According to transition-state theory on r2SCAN+rVV10, the reaction O-H* + TiBr4 → O-TiBr3* + HBr at a full inhibitor layer of (dimethylamino)trimethylsilane (bound by SiMe3(NMe2) + H* → SiC3H9* + C2H7N; 2.8 per nm²), less one molecule per cell, on amorphous SiO2 surface with an OH density of 4.1 nm⁻² (A = 1.45 nm², P = 10 Pa) (remark: not checked against measurements; one patch of a glass that a learned potential made; the slab has a lower form; with estimated vibrations) has a Arrhenius activation energy of the reaction from the adsorbed state (400 °C) of 0.67 eV, a log10 of the prefactor of the reaction from the adsorbed state in s⁻¹ (400 °C) of 12.8, a log10 of the rate constant of the reaction from the adsorbed state in s⁻¹ (400 °C) of 7.8, a log10 of the reverse rate constant in s⁻¹ (400 °C) of 9.2, a Arrhenius activation energy of desorption of the gaseous product (400 °C) of 0.25 eV and a log10 of the prefactor of desorption of the gaseous product in s⁻¹ (400 °C) of 14.9.
According to transition-state theory on rev-vdW-DF2//r2SCAN+rVV10, the reaction MoO2Cl2 → MoO2Cl* + Cl* at a full inhibitor layer of aniline (bound by aniline → C6H6N* + ½ H2; 3.3 per nm²) on bare Ru(10-10) (0.92 nm² cell, gas at 10 Pa) (remark: not checked against measurements; an unconfirmed saddle; its electronic state is in doubt; r2SCAN+rVV10's magnetism here may be an artefact; the inhibitors move aside, over an unknown barrier; the product can fall back, so it assumes a further step that takes 1 s; with estimated vibrations) has a log10 of the net rate per site in s⁻¹, ignoring competing reactions (250 °C) of -11.3, a log10 of the net rate per site in s⁻¹, ignoring competing reactions (400 °C) of -11.8 and a log10 of the net rate per site in s⁻¹, ignoring competing reactions (550 °C) of -12.1.
According to transition-state theory on r2SCAN+rVV10, tricarbonyl(trimethylenemethane)ruthenium adsorbed on a full inhibitor layer of bis(dimethylamino)dimethylsilane (bound by SiMe2(NMe2)2 → SiC4H12N* + C2H6N*; 1.3 per nm²) on bare TiSi2 (C54) (001) (A = 1.57 nm², P = 10 Pa) (remark: not checked against measurements; the adsorbed molecule has taken so much charge that it has all but reacted; the slab has a lower form; with estimated vibrations) has a log10 of the equilibrium fractional coverage by the intact molecule, ignoring reactions (250 °C) of -0.1.
According to transition-state theory on r2SCAN+rVV10, the reaction [C4H9S]* + MoO2Br2 → Br* + [C4H9S]MoO2Br* at a full inhibitor layer of butanethiol (bound by BuSH → C4H9S* + ½ H2; 6.1 per nm²), less one molecule per cell, on clean (110) surface of tungsten (A = 1.48 nm², P = 10 Pa) (remark: not checked against measurements; from a constrained structure, not a true saddle; the reference layer relaxed to a lower form; the top may be a constrained point on the way into the layer; with estimated vibrations) has a log10 of the reverse rate constant in s⁻¹ (400 °C) of -11.4 and a log10 of the reaction probability per collision (400 °C) of -1.9.
According to transition-state theory on r2SCAN+rVV10, the reaction C2F3O2* + H2O → CF3COOH + OH* at a full inhibitor layer of CF3COOH (bound by CF3COOH → C2O2F3* + ½ H2; 6.1 per nm²) on clean (111) surface of copper (A = 1.48 nm², P = 10 Pa) (remark: this method missed its lab check on layers' densities and losses) has a log10 of the reverse rate constant in s⁻¹ (250 °C) of 10.0, a Arrhenius activation energy of desorption of the gaseous product (250 °C) of 1.12 eV, a log10 of the prefactor of desorption of the gaseous product in s⁻¹ (250 °C) of 18.9, a log10 of the rate constant of desorption of the gaseous product in s⁻¹ (250 °C) of 8.2 and a log10 of the reaction probability per collision (250 °C) of -4.7.
According to rev-vdW-DF2//r2SCAN+rVV10, the reaction O-H* + Hf(OtBu)4 → O-Hf(OtBu)3* + tBuOH (Hf(OtBu)4 = tetrakis(tert-butoxo)hafnium) on TiN(111) terminated by a full O overlayer where the next N plane would sit, with one H per three O (1.62 nm² supercell) (remark: not checked against measurements; the gaseous product is hardly bound there) has a reaction energy (from the separated reactants to the adsorbed products) of -1.23 eV.
At the transition-state theory on optB88-vdW//r2SCAN+rVV10 level, the reaction Mo(CO)6 → Mo(CO)5* + CO* on bare TiC(100) (1.21 nm² cell, gas at 10 Pa) (remark: r2SCAN+rVV10 missed its lab check on sticking probabilities; the product can fall back, so it assumes a further step that takes 1 s; the saddle may be that of another motion) shows a log10 of the net rate per site in s⁻¹, ignoring competing reactions (150 °C) of -2.2, a log10 of the net rate per site in s⁻¹, ignoring competing reactions (250 °C) of -5.0, a log10 of the net rate per site in s⁻¹, ignoring competing reactions (350 °C) of -6.9 and a log10 of the net rate per site in s⁻¹, ignoring competing reactions (450 °C) of -8.3.
At the transition-state theory on rev-vdW-DF2//r2SCAN+rVV10 level, MoO2Cl2 adsorbed on a full inhibitor layer of pyridine (bound by pyridine → C5H4N* + ½ H2; 5.2 per nm²) on clean distorted cubic-phase TaN(100) (1.54 nm² supercell) (remark: not checked against measurements; the adsorbed precursor is ionized, so this holds only at about one per cell; the ideal slab's distortion is peculiar to this cell; the reference layer relaxed to a lower form; with estimated vibrations) shows a Arrhenius activation energy of molecular desorption (400 °C) of 0.88 eV, a log10 of the rate constant of molecular desorption in s⁻¹ (250 °C) of 7.9, a log10 of the rate constant of molecular desorption in s⁻¹ (400 °C) of 9.8 and a log10 of the rate constant of molecular desorption in s⁻¹ (550 °C) of 11.0.
According to r2SCAN+rVV10, MoCl5 adsorbed on a full inhibitor layer of trimethoxy(phenyl)silane (bound by SiPh(OMe)3 + H* → SiC8H11O2* + CH4O; 1.8 per nm²), less one molecule per cell, on amorphous Al2O3 surface with an OH density of 7.2 nm⁻² (1.11 nm² supercell) (remark: not checked against measurements; one patch of a glass that a learned potential made; the slab has a lower form) has a molecular adsorption energy (negative if bound) of -1.67 eV.
According to transition-state theory on rev-vdW-DF2//r2SCAN+rVV10, the reaction O-H* + Ru(EtCp)2 → O-Ru(EtCp)* + EtCpH (Ru(EtCp)2 = bis(ethylcyclopentadienyl)ruthenium) at a full inhibitor layer of (dimethylamino)trimethylsilane (bound by SiMe3(NMe2) + H* → SiC3H9* + C2H7N; 2.3 per nm²) on hydroxylated rutile SnO2(110), with 4.7 terminal OH and 4.7 bridging OH per nm² (1.29 nm² cell, gas at 10 Pa) (remark: not checked against measurements; from a constrained structure, not a true saddle; its electronic state is in doubt; sensitive to the slab's thickness; the final products' energy is unknown; with estimated vibrations) has a log10 of the net rate per site in s⁻¹, ignoring competing reactions (150 °C) of -63.1, a log10 of the net rate per site in s⁻¹, ignoring competing reactions (250 °C) of -51.1 and a log10 of the net rate per site in s⁻¹, ignoring competing reactions (350 °C) of -42.9.
According to transition-state theory on ωB97M-V//r2SCAN+rVV10, the reaction O-H* + Hf(NO3)4 → O-Hf(NO3)3* + HNO3 at a full inhibitor layer of (dimethylamino)trimethylsilane (bound by SiMe3(NMe2) + H* → SiC3H9* + C2H7N; 2.5 per nm²), less one molecule per cell, on amorphous HfO2 surface with an OH density of 6.7 nm⁻² (A = 1.19 nm², P = 10 Pa) (remark: not checked against measurements; from a constrained structure, not a true saddle; one patch of a glass that a learned potential made; the true top may be higher; with estimated vibrations) has a Arrhenius activation energy of the reaction from the adsorbed state (250 °C) of 1.60 eV, a log10 of the rate constant of the reaction from the adsorbed state in s⁻¹ (250 °C) of -1.5 and a log10 of the reaction probability per collision (250 °C) of -0.4.
At the transition-state theory on optB88-vdW//r2SCAN+rVV10 level, the reaction Si-H* + MoF6 → Si-F* + MoHF5 on Si0.5Ge0.5(100)-(2×1), with one H on each dimer atom (1.22 nm² cell, gas at 10 Pa) (remark: r2SCAN+rVV10 missed its lab check on sticking probabilities; one random arrangement of the alloy; the path was followed in a higher electronic state) shows a log10 of the reverse rate constant in s⁻¹ (250 °C) of 8.6 and a log10 of the reaction probability per collision (250 °C) of -6.7.